Simulation summary

Compound & Case & Method & Remark & Result \\
\hline
Mo at the coherent Ir(111)/Ru(0001) interface & interfacial solute density of one atom per 0.77 nm², 1:1 surface cells in coincidence at 0°, ruthenium layer strained by 0.5% and 0.5% & PBEsol & not checked against measurements; an idealized interface, with no sites tried inside the Ru & solute binding energy at the most stable site relative to a substitutional site in bulk Ir, negative if bound 0.16 eV \\
Pd at the Σ11 (113)[1-10] symmetric tilt grain boundary of fcc Ir & solute swapped for an Ir atom 1.3 Å from the plane of the boundary, one per 0.86 nm² of boundary area & r2SCAN & this method missed its lab check & segregation energy from substitutional solution in bulk iridium (negative when the solute is bound) -0.14 eV \\
tungsten at the coincidence-lattice interface of iridium (111) with the tantalum-terminated (0001) face of WC-type TaN & 1.02 nm² of interface per solute atom, surface cell ratio 16:13, relative rotation 13.9°, residual TaN strain 2.7% / 2.7% & r2SCAN & not checked against measurements; an idealized interface, with no sites tried inside the TaN & solute binding energy at the most stable site relative to a substitutional site in bulk Ir, negative if bound 0.16 eV \\